Computed values

At the HSEsol+SOC level, a (001) film of BiCuO3 (film thickness ~13 Å, plane indexed on the ordered lattice, As replacing the outermost Bi atoms) shows a calculated band gap of 1.52 eV. At the HSE06 level, tetragonal Mg3BN3 in No. 123 shows a calculated band gap of 1.32 eV. At the PBEsol level, the tetragonal AgKC2(110) surface in No. 123 (d_slab = 9.0 Å) shows a calculated band gap of 2.34 eV. At the LDA level, trigonal YMg2As2 in No. 164 shows a calculated band gap of 0.00 eV. According to r²SCAN, the cubic In2Zr6N(111) surface in No. 225 (d_slab = 5.1 Å) has a calculated band gap of 0.00 eV. According to PBEsol, tetragonal MgS in No. 136 has a calculated band gap of 3.29 eV. According to LDA, cubic SnIrRuMg in No. 216 has a calculated band gap of 0.00 eV. At the PBEsol level, orthorhombic Ni2Co2Pd2Si3 in No. 38 shows a calculated band gap of 0.00 eV. According to optB86b-vdW, orthorhombic InZn2AgSr in No. 44 has a calculated band gap of 0.00 eV. At the HSE06 level, monoclinic ZnHg2SeTe2 in No. 8 shows a calculated band gap of 0.47 eV. According to r2SCAN+rVV10, the orthorhombic CsHO(100) surface in No. 62 (d_slab = 8.8 Å) has a calculated band gap of 3.30 eV. At the v2-sregTM level, orthorhombic VSe2 in No. 64 shows a calculated band gap of 0.00 eV. At the HSE06 level, the (11-20) surface of AcTlSe2 in R-3m (13.5 Å film) shows a calculated band gap of 2.32 eV. At the HSE12 level, the orthorhombic AlLa3Mg(001) surface in No. 63 (d_slab = 10.9 Å) shows a calculated band gap of 0.00 eV. According to r2SCAN+rVV10, the tetragonal Cu4Ni(101) surface in No. 139 (d_slab = 9.9 Å) has a calculated band gap of 0.00 eV. Measurements on bulk Cu0.8Ni0.2 (alloy) find a band gap of 0 eV (metallic, no gap). At the rev-vdW-DF2 level, the (100) surface of TiPdAu2 in Pmmn (9.4 Å film) shows a calculated band gap of 0.00 eV.